{"compound": "Ti₃NiS₆", "space_group": "#148", "method": "r2SCAN", "K0 [GPa]": 68}
{"compound": "CoCu₂Sr₂O₂Se₂", "space_group": "#139", "method": "r2SCAN+rVV10", "K0 [GPa]": 87}
{"compound": "SnCdLi₂Se₄", "space_group": "#31", "method": "r2SCAN+rVV10", "K0 [GPa]": 35}
{"compound": "Ta4Ru", "space_group": "I4/m", "method": "r2SCAN", "K0 [GPa]": 230}
{"compound": "perovskite CrTlO₃", "method": "r2SCAN+U+rVV10", "K0 [GPa]": 203}
{"compound": "GaCs₆Sb₃", "space_group": "#11", "method": "r2SCAN", "K0 [GPa]": 13}
{"compound": "LaIrIn4", "space_group": "Cmcm", "method": "r2SCAN+rVV10", "K0 [GPa]": 84}
{"compound": "RhBiSe", "space_group": "#198", "method": "r2SCAN", "K0 [GPa]": 112}
{"compound": "BaTe₄O₉", "space_group": "#15", "method": "r2SCAN", "K0 [GPa]": 34}
{"compound": "TiNiLiO₄", "space_group": "#74", "method": "r2SCAN+U", "K0 [GPa]": 129}
{"compound": "MnLaSbO", "space_group": "#129", "method": "r2SCAN", "K0 [GPa]": 65}
{"compound": "Fe₂ThSi₂", "space_group": "#139", "method": "r2SCAN+rVV10", "K0 [GPa]": 117}